DFT results

At the r²SCAN level, marcasite FeS2 in Pnnm (-1.2% uniaxial strain along [010]) shows a theoretical band gap of 1.31 eV. At the r²SCAN level, SrMoO3 in Imma (+1.5% uniaxial strain along [001], other dimensions held) shows a theoretical band gap of 0.00 eV. At the HSE level, La2AsBi in P4/mmm (at the lattice parameters of Y2AsBi) shows a theoretical band gap of 0.00 eV. At the r²SCAN level, TlFeO3 in R-3 (+1.5% [1-100]/[11-20] shear strain) shows a theoretical band gap of 0.00 eV.